Calculated properties

When an O atom (bonded to 1 Ga and 2 Zn; 2.88 Å from the defect) at an O vacancy holding one H (charge +1; as H on metal; the missing O was bonded to 2 In and 1 Ga; nearest metals Ga at 1.7 Å, In at 2.0 Å, In at 2.4 Å, Ga at 3.3 Å and Zn at 3.8 Å) in a-InGaZnO4 at a low density of 4.75 g/cm³ is calculated with DFT-r2SCAN (remark: such values missed their lab check; a learned potential made the glass), the ¹⁷O quadrupole coupling constant (C_Q) is 4.55 MHz and the EFG asymmetry parameter η is 0.81.